[HSEsol] C5Si4Ti (I-4): theoretical band gap = 2.66 eV
[DFT-PBEsol] TaW (P21/m): volume = 16.5 Å³ per atom
[DFT (LDA)] GeV5 (Cmmm), pressurized to 5 GPa: theoretical band gap = 0.00 eV
[DFT-PBEsol] wurtzite GaN, biaxial ε_∥ = +2%, (10-10) plane: energy relative to the unstrained cell = 9.858 meV/atom, mean in-plane stress, positive in tension = 7.339 GPa
[PBEsol on HSE06 bands with spin–orbit coupling] Al2InN3 (I-4m2): electron mobility at 300 K (mean over directions) = 758.3 cm²/(V s), electron mobility at 300 K (in the basal plane) = 715.4 cm²/(V s), electron mobility at 300 K (along c) = 844.2 cm²/(V s), electron mobility at 300 K (in the strained plane, on average) = 715.4 cm²/(V s), electron mobility at 300 K (normal to the strained plane) = 844.2 cm²/(V s), hole mobility at 300 K (mean over directions) = 21.89 cm²/(V s)
[HSE06+BSE] Cs2H2FCl3 (Fmm2), -1.2% uniaxial strain along [100]: binding energy of the lowest direct exciton = 1.014 eV, energy of the lowest bright exciton = 5.173 eV, refractive index at 589 nm with excitons = 1.688
[DFT-r2SCAN] Zr4Si2CN (P-3m1), -1.5% biaxial strain in the (0001) plane: lattice constant a = 3.244 Å, lattice constant c = 13.66 Å, density = 5.962 g/cm³, mean distance to the nearest neighbour = 2.415 Å, shortest distance from Zr to its first shell of neighbours = 2.272 Å, longest distance from Zr to its first shell of neighbours = 2.287 Å
[DFT-r2SCAN] HgMg2O5Zn2 (R3m): volume = 12.8 Å³ per atom
[MACE-MPA-0 (machine-learned potential)] AuLaSi (P63mc) (remark: doubtful): formation energy = -0.86 eV per atom
[DFT-PBEsol] CaInMgSc (F-43m): bulk modulus = 48 GPa
[DFT-r2SCAN] C6Nb2Ta3V (P3m1), keeping the HfTa3Nb2C6 lattice: density of states within about 0.4 eV of the Fermi level = 0.388 states/eV per atom
[DFT-PBEsol] CdO6Ra2Se (Fm-3m), keeping the Ra2ZnSeO6 lattice: lowest optical phonon at the zone centre (negative if imaginary) = 107.4 cm⁻¹